First-principles data

formula  symmetry  method  remark  formation energy per atom [eV per atom]
BaSe₂S  P4̄2₁m  mBEEF  -  -1.15
MoFe₂ScN  P4/mmm  DFT-PBEsol  -  -0.28
SrAlSnH  P3m1  r2SCAN+D3(BJ)  -  -0.56
Ba₂CoSi  R3m  BEEF-vdW  -  -0.18
ScHf2N2  Immm  r2SCAN-L  doubtful: it includes the strain energy of another functional's geometry  -1.57
AlGa₃O₄F₄  P6̄m2  DFT-PBEsol  -  -2.41
LiC₂S₂  C2/m  DFT-HSE06  -  -0.11
anti-CdI2-type Ti₂O  P3̄m1  DFT-r2SCAN  -  -1.99
Heusler Co2FeIn  Fm-3m  RPA@PBEsol  doubtful: it includes the strain energy of another functional's geometry  0.00
TaW₃  Immm  SevenNet-0 (machine-learned potential)  -  -0.22
CaMgZn  I4mm  DFT-PBEsol  -  -0.13
Ti2Ru2C3  C2/m  OFR2  doubtful: it includes the strain energy of another functional's geometry  -0.40
RuRh₃  Pmmm  BEEF-vdW  -  0.02
MgOsO₄  Pnc2  revTPSS  doubtful: it includes the strain energy of another functional's geometry  -1.45
La₂CaAl  P4/mmm  r2SCAN+SOC  -  -0.15
B5N3Sb2  Imm2  DFT (LDA)  doubtful: it includes the strain energy of another functional's geometry  -0.33
ZnGa₂SnAs₄  I4̄2m  PET-OMat-S (machine-learned potential)  -  -0.25
Sn₅Si₂C  Cmm2  MS-B86bl  -  0.42
CsRb₃H₄Se₄  P1  DFT-HSE06  -  -0.78
Au₂B  Pnnm  BLYP  -  0.47
Ti₂As₃S  P4mm  DFT-PBEsol  -  -0.77
TaFeCoSi  F4̄3m  DFT-r2SCAN  -  -0.37
KCuS  P6̄m2  PET-OMat-S (machine-learned potential)  -  -0.70
Nb₂Co  I4/mcm  DFT-HSE06  -  0.04